Computed values

With HSE06//r2SCAN+rVV10, we obtain for the removal of one surface atom as GeBr4(g) on clean p(2×2)-reconstructed Ge(100) surface with asymmetric (buckled) dimers after uptake of 4.7 HBr/nm² (1.28 nm² cell) (remark: not checked against measurements; a rebuilt layer, which a real surface needn't reach; an upper bound) an energy required for removal at the least strongly held site found, any ligands being taken from the surface of 3.34 eV.
With rev-vdW-DF2//r2SCAN+rVV10, we obtain for the removal of one surface atom as H2O(g) on hydroxyl-covered (111) facet of bixbyite-structured In<sub>2</sub>O<sub>3</sub> carrying 3.4 bridged OH groups per square nanometer, after taking up 4.5 HCl per square nanometer (1.78 nm² cell) (remark: not checked against measurements; a rebuilt layer, which a real surface needn't reach; an upper bound) an energy required for removal at the least strongly held site found, any ligands being taken from the surface of 0.67 eV.
With HSE06//r2SCAN+rVV10, we obtain for the removal of one surface atom as ZrF4(g) on fluorinated monoclinic ZrO<sub>2</sub>(001) with 7.5 bridging F/nm², after adsorption of 1.9 HF/nm² (1.07 nm² cell) (remark: not checked against measurements; an upper bound) an energy required for removal at the least strongly held site found, any ligands being taken from the surface of 3.79 eV.
With r2SCAN+rVV10, we obtain for the removal of one surface atom as H2O(g) on rearranged bare monoclinic HfO<sub>2</sub>(001) after adsorption of 2.8 HBr/nm² (1.05 nm² cell) (remark: not checked against measurements; an upper bound) an energy required for removal at the least strongly held site found, any ligands being taken from the surface of 1.91 eV.
Calculations on the removal of one surface atom as SnCl4(g) on surface obtained from bare rutile SnO<sub>2</sub>(110) by removing 3.1 O per nm² and incorporating 2 Cl for every O lost (1.29 nm² cell) with rev-vdW-DF2//r2SCAN+rVV10 (remark: not checked against measurements; an upper bound; sensitive to the slab's thickness) yield an energy required for removal at the least strongly held site found, any ligands being taken from the surface of 3.94 eV.
Calculations on the removal of one surface atom as AlF3(g) on originally bare (0001) face of alpha-Al<sub>2</sub>O<sub>3</sub> after uptake of 7.3 HF molecules per square nanometer (1.37 nm² cell) with HSE06//r2SCAN+rVV10 (remark: not checked against measurements; a rebuilt layer, which a real surface needn't reach; an upper bound) yield an energy required for removal at the least strongly held site found, any ligands being taken from the surface of 3.89 eV.
With HSE06//r2SCAN+rVV10, we obtain for the removal of one surface atom as ZnF2(g) on fluorinated wurtzite ZnO(0001), with 5.6 bridging F per nm², after replacing 0.9 O per nm² by 2 F each (1.08 nm² cell) (remark: not checked against measurements; a rebuilt layer, which a real surface needn't reach; an upper bound; the polar slab has an unscreened field) an energy required for removal at the least strongly held site found, any ligands being taken from the surface of 3.58 eV.
Calculations on the removal of one surface atom as CuCl(g) on Cl/Cu(111) with 6.1 Cl atoms nm⁻² adsorbed on the originally clean surface (0.66 nm² cell) with rev-vdW-DF2//r2SCAN+rVV10 (remark: not checked against measurements; an upper bound) yield an energy required for removal at the least strongly held site found, any ligands being taken from the surface of 3.80 eV.